Computed values

With PBEsol + non-self-consistent spin-orbit coupling on rescaled r²SCAN geometries, we obtain for a free-standing (111) nanofilm (thickness 0.64 nm) of Nb<sub>3</sub>Al in Pm-3n (9 atomic layers, both faces Al-terminated, 300 K, current along [10-1]) (remark: not checked against measurements) a conductance per unit width in the ballistic limit of 3.60 G₀/nm, a ballistic Landauer conductance per cross-sectional area G/A of 0.441 ×10¹⁵ S/m², a ballistic G/A as a fraction of the bulk value of 0.471 and a conductivity normalised by its bulk value at the same constant τ of 0.368.

With r²SCAN+rVV10, we obtain for an O dangling bond (backed by three Hf) with Cl in place of the O near the interface of amorphous HfO2 on monolayer WS2 (1.5 Å into the amorphous HfO2 from interface 2) (remark: one site in one model; shallow levels aren't counted) a charge state of lowest formation energy for E<sub>F</sub> from E<sub>v</sub> to E<sub>c</sub> of monolayer WS<sub>2</sub> of 0.00 e.

With harmonic transition-state theory on RPBE//rev-vdW-DF2, we obtain for Ni(iPr-amd)2* → Ni(CH<sub>3</sub>CH(CH<sub>2</sub>)NC(CH<sub>3</sub>)NCH(CH<sub>3</sub>)CH<sub>3</sub>)(iPr-amd)* + H* on Al/Ni-terminated NiAl(110) precovered with 3.0 C<sub>2</sub>H<sub>5</sub> per nm² (1.64 nm² cell, iPr-amd: N,N'-diisopropylacetamidinate) (remark: the surface itself rearranges; may be too fast, as any rise to the separated fragments isn't counted; the reactant is unbound in this method, so this means little) a decadic logarithm of the forward rate coefficient in s⁻¹ at 200 °C of -0.4, a decadic logarithm of the forward rate coefficient in s⁻¹ at 300 °C of 1.9 and a decadic logarithm of the forward rate coefficient in s⁻¹ at 400 °C of 3.5.

Calculations on a Ga atom (neighbours O at 1.82, 1.84, 1.84 and 1.84 Å; nearest metal In at 2.97 Å; 4.52 Å from the defect) at an O vacancy (charge +1; the missing O was bonded to 2 Ga and 1 Zn; nearest metals Ga at 1.7 Å, Zn at 1.7 Å, Ga at 2.9 Å, Ga at 3.1 Å and Ga at 3.3 Å) in amorphous indium gallium zinc oxide with an atomic ratio of In:Ga:Zn = 1:4:1 with HSE06 on r²SCAN geometries (remark: not checked against measurements; a learned potential made the glass; this method's Ga and In couplings were 30 to 70% too small in two measured radicals; the isotropic part lacks core polarization; this form is never the stable one in HSE06) yield a ⁶⁹Ga isotropic hyperfine coupling constant of 59.9 MHz, a principal ⁶⁹Ga hyperfine coupling constant of smallest magnitude of 57.6 MHz, a ⁶⁹Ga hyperfine principal value (intermediate in magnitude) of 58.0 MHz and a principal value of A(⁶⁹Ga) with the largest magnitude of 64.3 MHz.